DFT results

[transition-state theory on optB88-vdW//r2SCAN+rVV10 (no better than guessing on published processes)] OH-terminated amorphous WO₃ (4.1 groups/nm², a model for natively oxidized W) compared to OH-terminated amorphous SiO₂ (4.1 groups/nm²), initial uptake of tricarbonyl(trimethylenemethane)ruthenium after the inhibitor (dimethylamino)trimethylsilane (100 Pa; a full layer wherever it stays), precursor pressure at the surface 10 Pa (remark: r2SCAN+rVV10 missed its lab check on sticking probabilities; first steps on ideal surfaces, not a film's selectivity; one patch of a glass that a learned potential made; the limits are for a further step that takes 1 s or no time; the reference surface relaxed to a lower form; the slab has a lower form; this approach missed its lab check on selectivity; uptake on SiO2 is rough; uptake on oxidised W is rough): lower limit of the base-10 logarithm of the rate of uptake on oxidised W relative to that on SiO₂ at 150 °C = -12.8, lower limit of the base-10 logarithm of the rate of uptake on oxidised W relative to that on SiO₂ at 250 °C = -12.7, log10(r_ox-W/r_SiO₂) upper bound (150 °C) = 3.8, log10(r_ox-W/r_SiO₂) upper bound (250 °C) = 4.3